We ran PBEsol on HSE06 geometries on the (C_O + Mg_Hf) complex in monoclinic hafnia in P21/c (charge -1, spin 1/2, on the O site with 3 Hf at a mean 2.08 Å, about C1 symmetry, nucleus: O with 4 Hf at 2.11 to 2.28 Å, 2.54 Å from the atom with the most spin) (remark: this charge is never the stable one; the sign means little, as η is near 1) and found that its nuclear quadrupole coupling constant of ¹⁷O is -1.00 MHz.
When the reaction Al(C2H5)Cl2* → AlCl2* + C2H5* on Al/Cu-terminated θ-CuAl2(101) is calculated with harmonic transition-state theory on r2SCAN+rVV10//rev-vdW-DF2 (remark: the same calculation in rev-vdW-DF2 missed its lab check on barriers), the log10 of the forward rate constant in s⁻¹ at 200 °C is 4.2, the log10 of the forward rate constant in s⁻¹ at 300 °C is 5.7, the log10 of the forward rate constant in s⁻¹ at 400 °C is 6.7, the log10 of the reverse reaction rate per site in s⁻¹ at unit coverages and 300 °C is 6.6 and the log10 γ at 300 °C, γ = reaction probability per gas-surface collision is 0.0.
When (CH3)2NNH2* → CH3N(CH2)NH2* + H* on Mo(110) precovered with 2.7 CH2CHCH2/nm² (1.12 nm² surface supercell) is calculated with rev-vdW-DF2 (remark: this method missed its lab check on clean surfaces' barriers; any barrier to entering the layer is left out), the transition-state energy referenced to the vapour-phase reactant is -0.59 eV.
When chd adsorbed on Rh(100) (chd: 1,3-cyclohexadiene) is calculated with detailed balance with unit sticking on RPBE//rev-vdW-DF2 (remark: the same calculation in rev-vdW-DF2 missed its lab check on binding energies), the log₁₀ of the desorption rate coefficient in s⁻¹ at 200 °C is 7.3, the log₁₀ of the desorption rate coefficient in s⁻¹ at 300 °C is 9.2 and the log₁₀ of the desorption rate coefficient in s⁻¹ at 400 °C is 10.5.
We ran harmonic transition-state theory on optB88-vdW//rev-vdW-DF2 on bond scission in SiH3Cl* yielding SiH3* + Cl* on Si-terminated NiSi2(111) after adsorption of an additional 15.6 Si atoms nm⁻² (1.15 nm² surface supercell) (remark: the same calculation in rev-vdW-DF2 missed its lab check on clean surfaces' barriers) and found that its log10 of the forward rate constant in s⁻¹ at 200 °C is 4.3, its log10 of the forward rate constant in s⁻¹ at 300 °C is 5.7, its log10 of the forward rate constant in s⁻¹ at 400 °C is 6.6 and its log10 γ at 300 °C, γ = reaction probability per gas-surface collision is -6.4.
When the (Fe_Ga + Si_Ga) complex in wurtzite gallium nitride in P63mc (charge +1, spin 5/2, about C1 symmetry, nucleus: N with 3 Ga at 1.94 to 1.96 Å and 1 Fe at 1.96 Å, 1.96 Å from the atom with the most spin) is calculated with HSE, the ¹⁴N Fermi contact hyperfine constant is 5.18 MHz, the nitrogen-14 anisotropic hyperfine parameter (A∥ − a)/2 is 1.01 MHz, the ¹⁴N quadrupole coupling constant e²qQ/h is -0.73 MHz, the EFG asymmetry parameter η is 0.19, the Voronoi atomic spin population ρ is 0.174 electrons and the s contribution to the site's PAW-sphere spin magnetisation is 0.010 electrons.
We ran LAK on r2SCAN geometries on an O atom (bonded to 1 In and 2 Ga at 1.83 to 2.16 Å) (the higher in coupling of 2 such) in non-crystalline In-Ga oxide of metal composition In:Ga = 1:1 (sample 6, generated by quenching, no defect introduced) (remark: such values missed their lab check; a learned potential made the glass) and found that its electric quadrupole coupling constant C_Q of the O-17 nucleus is 5.30 MHz.
We ran PBEsol on r2SCAN geometries on Ga hopping between interstitial positions in cubic tungsten mononitride in Pm-3m (remark: not checked against measurements) and found that its E_m (3D) is 5.49 eV and its dissolution energy of Ga at the rate-limiting saddle point (reference: bulk gallium) is 6.79 eV.
When the Pd_C defect in orthorhombic silicon carbodiimide nitride in Aea2 is calculated with r2SCAN with HSE06 band edges (remark: less sure for a partly filled d or f shell; the host's gap may be too narrow), the (0/+1) donor level above the valence band is 1.42 eV, the donor ionization energy (0/+1) is 4.35 eV, the acceptor ionization energy (-1/0) is 2.70 eV, the (-1/0) acceptor level below the conduction band is 3.07 eV, the (-2/-1) double acceptor level above the valence band is 3.55 eV and the (-2/-1) double acceptor level below the conduction band is 2.22 eV.
We ran r2SCAN + harmonic transition-state theory on trivalent Si center back-bonded to two Si atoms and one O atom near the Si(001)/HfO2 interface (0.4 Å into the Si from interface 1, the upper (001) face of Si against HfO2, total charge 0, reaction: Si• + NH3 → Si-NH2 + H) (remark: one path at one site in one model; the bonds that change differ from those named; the released atom ends up bonded, not free; the products have a lower arrangement; only H's modes are counted; no tunnelling; not checked against measurements) and found that its k_H/k_D for the reverse reaction at 125 °C is 2.1 and its k_H/k_D for the reverse reaction at 400 °C is 1.7.
When carbon substituting for oxygen together with added fluorine near the amorphous HfO2/amorphous InGaZnO4 interface (d_int = 3.1 Å (in a-InGaZnO4, from interface #1)) is calculated with r²SCAN (remark: one site in one model; includes a wider rearrangement of the stack; its depth differs with its charge; not checked against measurements), the energy required to remove the F atom to a free neutral atom at fixed defect charge +3 is 3.76 eV.
We ran transition-state theory on r2SCAN+rVV10 on the reaction CoCp(CO)2 → Co(C5H5)(CO)* + CO* (dissociative adsorption) on Cu(111) surface, no adsorbates or surface termination groups (surface cell area 0.88 nm²) (remark: this method missed its lab check on barriers; a structure isn't fully relaxed) and found that its log10 of the rate constant in s⁻¹ from the adsorbed state at 100 °C is 9.4, its log10 of the rate constant in s⁻¹ from the adsorbed state at 200 °C is 10.2, its log10 of the rate constant in s⁻¹ from the adsorbed state at 300 °C is 10.6 and its log10 of the rate constant in s⁻¹ from the adsorbed state at 400 °C is 11.0.
We ran optB88-vdW//rev-vdW-DF2 on AlCl3* dissociation to AlCl2* and Cl* on the Al/Sc-terminated Al3Sc(111) surface with 10.3 preadsorbed Sc atoms per nm² (1.16 nm² surface supercell) (remark: the same calculation in rev-vdW-DF2 missed its lab check on clean surfaces' barriers; the surface itself rearranges; the program warned about an electronic state) and found that its transition-state energy referenced to the vapour-phase reactant is -4.07 eV and its change in transition-state energy from the clean surface, with both energies relative to the gas is -2.32 eV.
When the Nb_Ga defect in β-gallium(III) oxide (charge +1, spin 1/2, on the Ga site with 6 O at a mean 2.00 Å, about Cs symmetry, nucleus: O with 2 Ga at 1.85 to 1.97 Å and 1 Nb at 2.00 Å, 2.0 Å from the atom with the most spin, mean of 2 alike) is calculated with r2SCAN on HSE06 geometries (remark: in a test radical the isotropic part was over 25% off the all-electron value), the isotropic hyperfine parameter a for ¹⁷O is -0.67 MHz and the ¹⁷O dipolar hyperfine coupling T (A∥ = a_iso + 2T) is -4.29 MHz.
When an In atom (bonded to 6 O; 3.15 Å from the defect) at interstitial H (charge +1; as a hydroxyl; nearest metals Zn at 2.2 Å, Zn at 2.5 Å, In at 2.6 Å, In at 2.6 Å and In at 2.8 Å) in amorphous In-Zn oxide (In:Zn = 1:2) is calculated with r²SCAN (remark: not checked against measurements; a learned potential made the glass; without the cell's charged background, about 0.2 eV higher per unit of positive charge; with the core hole its sign may differ), the initial-state In 1s binding energy relative to the average for indium in the defect-free film is -0.20 eV and the initial-state ΔBE(In 1s) vs. the same atom without the defect is 0.18 eV.
We ran r2SCAN+rVV10 on the etch step *InBr + HBr(g) → *InBr-Br + H (on 1 O), where Br is shared with In (HBr splitting its H-Br bond; once the site has reacted with 1 HBr) on clean (111) face of In2O3 in the bixbyite structure (1.78 nm² supercell) (remark: not checked against measurements; other bonds change too; the product isn't quite the equation's) and found that its energy of the product state with respect to the non-interacting reactants is -2.33 eV.
We ran optB86b-vdW on r2SCAN geometries on the Ta_Ru defect in cubic Ru1 Ti1 in Pm-3m (chemical potentials bounded by the elemental phases or spontaneous vacancy formation, competing compounds not considered) (remark: not checked against measurements) and found that its defect formation energy of dissolved Ta, Ru-rich chemical potentials, bulk Ta reference is 1.70 eV and its defect formation energy of dissolved Ta, Ti-rich chemical potentials, bulk Ta reference is 0.17 eV.
We ran GGA-PBEsol on the band of the bend of OH bonded to two Al and Hf (mixed with the bend of OH bonded to two Al; the higher in wavenumber of 2 such; one mode per cell) at the reacting site before the step O-H* + (O)2HfCl2* → (O)3HfCl* + HCl (earlier: HfCl4 binds at O-H and loses Cl as HCl, then the grafted group loses Cl as HCl to another O-H) on hydroxylated α-Al2O3(0001), with 15.3 bridging OH per nm² (1.4 nm² cell) (remark: not checked against measurements) and found that its infrared intensity per cell for polarization perpendicular to the surface is 1.1 km/mol.
We ran rev-vdW-DF2 on atomic P on the N-terminated ε-TaN(10-11) surface (phosphorus coverage of 1.2 nm⁻², most stable position) (remark: this method missed its lab check on pure metals) and found that its P adsorbate formation energy relative to PH3(g) less 3/2 H2(g) (negative means exothermic) is -2.10 eV.
When V grain-boundary diffusion in the (10-12)[1-210] symmetric tilt GB of HCP Ru is calculated with RPBE (remark: the same calculation in r2SCAN missed its lab check), the activation energy for migration of the V–vacancy pair on Ru sites along [1-210] is 2.15 eV, the activation energy for migration of the V–vacancy pair on Ru sites along [10-1-1] is 2.39 eV and the energy barrier for V interstitial or interstitialcy migration along [1-210] is 0.46 eV.
When the (Ge_Zr + Nb_Zr) complex in monoclinic zirconium dioxide (ground-state configuration in each charge state) is calculated with r²SCAN (remark: not checked against measurements), the minimum eigenvalue of the elastic dipole tensor P(q = -1), electron chemical potential at the VBM (positive for a defect that expands the host) is 1.1 eV, the median eigenvalue of P_ij for q = -1 and E_F = E_v (positive = lattice expansion) is 6.2 eV and the elastic dipole tensor, max. principal value (q = -1, E_F at VBM, > 0 for expansion) is 7.3 eV.
We ran PBEsol on HSE06 geometries on the (C_Ge + S_Ge) complex in diamond-cubic germanium in Fd-3m (at the measured lattice, charge +1, spin 1/2, about C3v symmetry, nucleus: Ge with 4 Ge at 2.44 to 2.50 Å, 3.9 Å from the atom with the most spin, mean of 6 alike) and found that its Voronoi atomic spin population ρ is 0.009 electrons.
We ran ωB97M-V//ωB97X-D3(BJ) on the gas-phase ion-pair formation e⁻ + CoH(iPr-amd) → Co(iPr-amd)⁺ + H⁻ + e⁻ (iPr-amd: N,N'-diisopropylacetamidinato) (remark: not checked against measurements) and found that its reaction threshold energy from thermochemistry at 0 K is 8.18 eV.
When thermal ALD of ScSi on Sc/Si-terminated ScSi(010) (axes c < a < b) from ScCp2Cl, then Si2Cl6, then H2 (doses: 10 Pa for 2 s then 100 Pa for 10 s then 100 Pa for 10 s, with 5 s purges) is calculated with a mean-field microkinetic model on optB88-vdW//rev-vdW-DF2 (worse than guessing on published processes) (remark: this model missed its lab check; the model has no silicide that is richer in Si; the model has no sink for the precursor's carbon, so any that stays limits growth; some by-products' volatility is assumed; saturation is unsure, as dense layers rebuild the surface; no growth of ScSi; that may be false, as this functional puts deposition too far uphill), the net Sc GPC at 400 °C is 0.00 atoms/nm².